First-principles data

Formula, Theory, Remark, Result
Ta(110) on ZrO2(−111) (baddeleyite structure), r2SCAN+rVV10 with HSE06 band edges, -, electron barrier height 1.30 eV
"MgCu2(110) on top of BaSnO3(110), fit 4", r2SCAN+rVV10 with HSE06 band edges, this method failed a lab check: a barrier's change between two metals on one substrate, electron barrier height -0.367 eV; hole barrier height 2.95 eV
Eu contact on InP(001), r2SCAN with HSE06 band edges, this method failed a lab check: a barrier's change between two contacts on one III–V crystal; this method failed a lab check: a barrier's change between two nitrides or other such compounds on Si or Ge, electron barrier height -0.0511 eV; hole barrier height 1.39 eV
cubic TaN(100) on top of trigonal Si3N4(10-10), r2SCAN+rVV10 with HSE06 band edges, this method failed a lab check: a barrier's change between two metals on one substrate, electron barrier height 3.56 eV; hole barrier height 2.58 eV
Ru(10-10) on top of NaBr(100), r2SCAN+rVV10 with HSE06 band edges, this method failed a lab check: a barrier's change between two metals on one substrate, electron barrier height 1.37 eV; hole barrier height 3.96 eV
P63/mmc Tm(10-11) on R-3m BaGeF6(11-20), r2SCAN+rVV10 with HSE06 band edges, this method failed a lab check: a barrier's change between two metals on one substrate; 4f levels left out, electron barrier height 0.805 eV; hole barrier height 7.75 eV
Mo(110) on top of LaOCl(001), r2SCAN+rVV10 with HSE06 band edges, this method failed a lab check: a barrier's change between two metals on one substrate, electron barrier height 1.47 eV; hole barrier height 4.14 eV
TiGe2 contact on AlAs(001), r2SCAN with HSE06 band edges, this method failed a lab check: a barrier's change between two contacts on one III–V crystal; this method failed a lab check: a barrier's change between two nitrides or other such compounds on Si or Ge, electron barrier height 0.860 eV; hole barrier height 1.13 eV